DFT results

N₂OZr₆ (001) surface (space group #58), terminated by a half-occupied layer of Zr₂O over Zr₂N / DFT-r2SCAN / outward displacement of the outermost Zr atoms relative to the slab centre: -0.17 Å / outward displacement of the outermost O atoms relative to the slab centre: -0.09 Å
Eu₂IP (101̄4) surface (space group #166), terminated by Eu over PI / r2SCAN+rVV10 / outward displacement of the outermost Eu atoms relative to the slab centre: -0.13 Å
Ba₃O₅Si (101) surface (space group #140), terminated by a half-occupied layer of O over O and Ba / DFT-r2SCAN / outward displacement of the outermost O atoms relative to the slab centre: -0.36 Å
HO₆SrTeV (001) surface (space group #14), terminated by H over O (out of TeO), O, O, Te (out of TeO) and VO / DFT-r2SCAN / outward displacement of the outermost H atoms relative to the slab centre: 0.18 Å
magnesium rhodium telluride Mg₂Rh₃Te (space group #164), (101̄0) slab, terminated by a half-occupied layer of RhTe over MgRh / DFT-r2SCAN / outward displacement of the outermost Rh atoms relative to the slab centre: -0.32 Å / outward displacement of the outermost Te atoms relative to the slab centre: 0.03 Å
calcium platinum silicide CaPtSi (space group #198), (100) slab, terminated by Si over Ca / DFT-r2SCAN / outward displacement of the outermost Si atoms relative to the slab centre: -0.01 Å
strontium nickel scandium oxide Sr₃NiScO₆ (space group #15), (010) slab, terminated by 2 Sr over 2 O / r2SCAN+U / outward displacement of the outermost Sr atoms relative to the slab centre: -0.21 Å
cubic Laves phase Al₂Er (100) surface, terminated by a half-occupied layer of Er over 2 Al / DFT-r2SCAN / outward displacement of the outermost Er atoms relative to the slab centre: -0.10 Å
MgBeS2 (space group I-42d), (110) surface, ending in S over MgBe / DFT-r2SCAN / outward displacement of the outermost S atoms relative to the slab centre: 0.04 Å
samarium bromide SmBr₃ (space group #63), (021) slab, terminated by Br over Sm / r2SCAN+rVV10 / outward displacement of the outermost Br atoms relative to the slab centre: -0.03 Å
zinc tungsten oxide Zn₂WO₄ (space group #15), (110) slab, terminated by Zn over O / r2SCAN+U / outward displacement of the outermost Zn atoms relative to the slab centre: -0.46 Å
La-Cu-Sn compound LaCuSn (space group #194), (0001) slab, terminated by a half-occupied layer of La over CuSn / DFT-r2SCAN / outward displacement of the outermost La atoms relative to the slab centre: -0.41 Å
CaF₆Ge (011̄2) surface (space group #148), terminated by F over 2 F / DFT-r2SCAN / outward displacement of the outermost F atoms relative to the slab centre: -0.02 Å
Ca-Ag-Sn compound Ca₄Ag₃Sn (space group #166), (112̄0) slab, terminated by Ca₄Ag₃Sn over Ca₄Ag₃Sn / DFT-r2SCAN / outward displacement of the outermost Ag atoms relative to the slab centre: -0.30 Å / outward displacement of the outermost Ca atoms relative to the slab centre: 0.09 Å / outward displacement of the outermost Sn atoms relative to the slab centre: 0.03 Å
thulium nickel boride TmNiB₄ (space group #55), (010) slab, terminated by 2 B over Tm / DFT-r2SCAN / outward displacement of the outermost B atoms relative to the slab centre: -0.06 Å
AgSTeY (101̄1) surface (space group #166), terminated by Te over Ag / r2SCAN+rVV10 / outward displacement of the outermost Te atoms relative to the slab centre: 0.39 Å